Computed values

compound & symmetry & case & functional & result & measured \\
\hline
C3 N3 Nb5 Ta1 & P$\bar{6}$2m, no. 189 & superlattice with 2/2 periodicity & r2SCAN & density 9.167 g/cm³; mean distance to the nearest neighbour 2.192 Å; lattice constant a 5.255 Å; lattice constant c 10.96 Å; mean distance from N to its 6 nearest neighbours 2.241 Å; mean distance from C to its 6 nearest neighbours 2.207 Å & - \\
ordered SnS$_{0.5}$Te$_{0.5}$ & Pm, no. 6 & - & PBE & density 5.430 g/cm³; mean distance to the nearest neighbour 2.737 Å; lattice constant a 4.620 Å; lattice constant b 4.303 Å; lattice constant c 6.502 Å; β of the conventional cell 110.0 ° & - \\
PtPdSiGe & Pmc21 & 1 + 1 superlattice & PBE & density 10.45 g/cm³; mean distance to the nearest neighbour 2.483 Å; lattice constant a 3.620 Å; lattice constant b 6.183 Å; lattice constant c 5.711 Å; mean distance from Si to its 8 nearest neighbours 2.666 Å & - \\
P2 Pb1 Sn1 & P2/c, no. 13 & superlattice with 2/2 periodicity & PBE & density 5.716 g/cm³; mean distance to the nearest neighbour 2.447 Å; lattice constant a 7.242 Å; lattice constant b 8.530 Å; lattice constant c 7.295 Å; β of the conventional cell 90.36 ° & - \\
C1 N1 Nb2 & P$\bar{6}$m2, no. 187 & superlattice with 3/3 periodicity & r2SCAN & density 7.853 g/cm³; mean distance to the nearest neighbour 2.226 Å; lattice constant a 3.004 Å; lattice constant c 17.19 Å; mean distance from N to its 6 nearest neighbours 2.252 Å; mean distance from C to its 6 nearest neighbours 2.248 Å & - \\
Zr2Sn2S4SeTe3 & Pm & 2 + 2 superlattice & PBEsol & density 5.236 g/cm³; mean distance to the nearest neighbour 2.648 Å; lattice constant a 7.308 Å; lattice constant b 8.083 Å; lattice constant c 10.84 Å; β of the conventional cell 90.51 ° & - \\
ordered Sn$_{0.5}$Si$_{0.25}$Ge$_{0.25}$ & P2/m, no. 10 & superlattice with 1/1 periodicity & r2SCAN & density 4.995 g/cm³; mean distance to the nearest neighbour 2.571 Å; lattice constant a 7.412 Å; lattice constant b 4.267 Å; lattice constant c 7.527 Å; β of the conventional cell 109.2 ° & - \\
Al1 As1 N1 Sb1 & P3m1, no. 156 & - & PBEsol & density 4.900 g/cm³; mean distance to the nearest neighbour 2.146 Å; lattice constant a 3.964 Å; lattice constant c 5.920 Å; mean distance from Sb to its 3 nearest neighbours 2.316 Å & - \\
Pr1 Ta1 Te1 & P4/nmm, no. 129 & - & PBEsol & density 10.65 g/cm³; mean distance to the nearest neighbour 2.954 Å; lattice constant a 4.191 Å; lattice constant c 7.975 Å; mean distance from Ta to its 8 nearest neighbours 2.934 Å & - \\
ordered Mo$_{0.5}$W$_{0.5}$Re$_3$ & P$\bar{6}$m2, no. 187 & superlattice with 2/2 periodicity & PBEsol & density 19.54 g/cm³; mean distance to the nearest neighbour 2.725 Å; lattice constant a 2.753 Å; lattice constant c 36.17 Å; mean distance from Mo to its 12 nearest neighbours 2.776 Å; mean distance from W to its 12 nearest neighbours 2.788 Å & - \\
C2 Ta1 W1 & P3m1, no. 156 & - & LDA & density 12.40 g/cm³; mean distance to the nearest neighbour 2.016 Å; lattice constant a 3.260 Å; mean distance from C to its 4 nearest neighbours 2.041 Å & - \\
Hf1 N4 Pb2 Ti1 & Pmc2$_1$, no. 26 & superlattice with 2/2 periodicity & PBEsol & density 8.682 g/cm³; mean distance to the nearest neighbour 2.051 Å; lattice constant a 6.027 Å; lattice constant b 8.199 Å; lattice constant c 5.393 Å; mean distance from Ti to its 4 nearest neighbours 1.923 Å & - \\
TiMoSe2S2 & P3m1 & 4 + 4 superlattice & rev-vdW-DF2 & density 5.134 g/cm³; mean distance to the nearest neighbour 2.487 Å; lattice constant a 3.308 Å; lattice constant c 24.97 Å; mean distance from S to its 3 nearest neighbours 2.439 Å; mean distance from Se to its 3 nearest neighbours 2.536 Å & - \\
Fe4 Ni2 Pd1 Pt1 & P4/mmm, no. 123 & superlattice with 2/2 periodicity & PBEsol & density 11.03 g/cm³; mean distance to the nearest neighbour 2.565 Å; lattice constant a 3.628 Å; lattice constant c 14.69 Å; mean distance from Pd to its 12 nearest neighbours 2.574 Å; mean distance from Pt to its 12 nearest neighbours 2.578 Å & - \\
Ag1 Co2 Pd1 & P$\bar{6}$m2, no. 187 & superlattice with 2/2 periodicity & PBE & density 9.871 g/cm³; mean distance to the nearest neighbour 2.654 Å; lattice constant a 2.706 Å; lattice constant c 17.63 Å; mean distance from Ag to its 12 nearest neighbours 2.740 Å; mean distance from Pd to its 12 nearest neighbours 2.667 Å & - \\
C2 Nb1 Ta2 V1 & P3m1, no. 156 & superlattice with 1/1 periodicity & PBE & density 11.01 g/cm³; mean distance to the nearest neighbour 2.151 Å; lattice constant a 3.083 Å; lattice constant c 9.706 Å; mean distance from Nb to its 3 nearest neighbours 2.184 Å; mean distance from V to its 3 nearest neighbours 2.084 Å & - \\
RuSi2 & Fm-3m & - & PBEsol & density 5.849 g/cm³; mean distance to the nearest neighbour 2.438 Å; lattice constant a 5.631 Å; mean distance from Ru to its 8 nearest neighbours 2.438 Å & - \\
Ta2Nb2CN2 & I-4m2 & 1 + 1 superlattice & PBEsol & density 11.79 g/cm³; mean distance to the nearest neighbour 2.165 Å; lattice constant a 4.383 Å; lattice constant c 8.620 Å; mean distance from Nb to its 4 nearest neighbours 2.190 Å; mean distance from Ta to its 4 nearest neighbours 2.173 Å & - \\
Pb1 S1 Sn1 Te1 & R3m, no. 160 & - & PBE & density 6.713 g/cm³; mean distance to the nearest neighbour 3.018 Å; lattice constant a 4.387 Å; lattice constant c 21.62 Å; mean distance from Te to its 6 nearest neighbours 3.227 Å & - \\
Al1 B2 Ga1 P4 & P3m1, no. 156 & superlattice with 1/1 periodicity & PBEsol & density 3.208 g/cm³; mean distance to the nearest neighbour 2.077 Å; lattice constant a 3.488 Å; lattice constant c 11.90 Å; mean distance from Ga to its 4 nearest neighbours 2.268 Å; mean distance from Al to its 4 nearest neighbours 2.290 Å & - \\
Bi2 Fe1 O6 Sc1 & R3, no. 146 & superlattice with 1/1 periodicity & PBE & density 7.518 g/cm³; mean distance to the nearest neighbour 2.071 Å; lattice constant a 5.714 Å; lattice constant c 14.40 Å; mean distance from Fe to its 6 nearest neighbours 2.090 Å; mean distance from Sc to its 6 nearest neighbours 2.134 Å & - \\
S2 Se2 Ti1 Zr1 & P$\bar{3}$m1, no. 164 & superlattice with 2/2 periodicity & PBE+D3(BJ) & density 4.700 g/cm³; mean distance to the nearest neighbour 2.551 Å; lattice constant a 3.562 Å; lattice constant c 11.61 Å; mean distance from S to its 3 nearest neighbours 2.544 Å; mean distance from Se to its 3 nearest neighbours 2.558 Å & - \\
TiWV2O8 & P2 & 1 + 1 superlattice & r2SCAN & density 6.064 g/cm³; mean distance to the nearest neighbour 1.893 Å; lattice constant a 4.557 Å; lattice constant b 5.548 Å; lattice constant c 4.999 Å; β of the conventional cell 90.33 ° & - \\
Ag1 Pd1 & P3m1, no. 156 & superlattice with 2/2 periodicity & PBE & density 10.80 g/cm³; mean distance to the nearest neighbour 2.831 Å; lattice constant a 2.848 Å; lattice constant c 9.380 Å; mean distance from Ag to its 12 nearest neighbours 2.872 Å; mean distance from Pd to its 12 nearest neighbours 2.840 Å & - \\
Ge4 S4 Se3 Te1 & P3m1, no. 156 & - & PBE+D3(BJ) & density 5.125 g/cm³; mean distance to the nearest neighbour 2.513 Å; lattice constant a 3.504 Å; lattice constant c 23.87 Å; mean distance from Ge to its 6 nearest neighbours 2.538 Å & - \\
Pb2SiGeC4 & P3m1 & 1 + 1 superlattice & PBE & density 7.867 g/cm³; mean distance to the nearest neighbour 2.027 Å; lattice constant a 3.454 Å; lattice constant c 11.51 Å; mean distance from Si to its 4 nearest neighbours 2.017 Å; mean distance from Ge to its 4 nearest neighbours 2.055 Å & - \\
Co1 Ni1 Y1 & Imma, no. 74 & - & PBEsol & density 7.813 g/cm³; mean distance to the nearest neighbour 2.609 Å; lattice constant a 4.883 Å; lattice constant b 5.010 Å; lattice constant c 7.177 Å; mean distance from Ni to its 6 nearest neighbours 2.505 Å & - \\
rock-salt AgCl & - & - & PBEsol & density 5.889 g/cm³; mean distance to the nearest neighbour 2.724 Å; lattice constant a 5.448 Å; mean distance from Ag to its 6 nearest neighbours 2.724 Å & density = 5.56 g/cm³ (cerargyrite, given as specific gravity), a = 5.55 Å (298 K) \\
Mo1 S2 Te2 V1 & P3m1, no. 156 & - & PBE+D3(BJ) & density 6.442 g/cm³; mean distance to the nearest neighbour 2.485 Å; lattice constant a 3.326 Å; lattice constant c 12.54 Å; mean distance from Te to its 3 nearest neighbours 2.702 Å & - \\
Cd1 S1 Se1 Zn1 & R3m, no. 160 & - & PBE & density 4.832 g/cm³; mean distance to the nearest neighbour 2.440 Å; lattice constant a 4.123 Å; lattice constant c 20.23 Å; mean distance from Zn to its 4 nearest neighbours 2.471 Å & - \\
PdCl2 & C2/c & - & rev-vdW-DF2 & density 4.189 g/cm³; mean distance to the nearest neighbour 2.326 Å; lattice constant a 12.08 Å; lattice constant b 3.720 Å; lattice constant c 6.411 Å; β of the conventional cell 102.6 ° & PdCl2 (orthorhombic, Pnnm): density = 4 g/cm³ (291 K) \\
Co2Pt2CuNi & Pmm2 & 1 + 1 superlattice & PBEsol & density 14.22 g/cm³; mean distance to the nearest neighbour 2.545 Å; lattice constant a 2.641 Å; lattice constant b 3.590 Å; lattice constant c 7.765 Å; mean distance from Ni to its 12 nearest neighbours 2.579 Å & - \\